Computed values

With HSE06, we obtain for the (010) surface of TaRh6Pt5 [Cmmm] (17.4 Å film) a vacuum work function of 5.17 eV.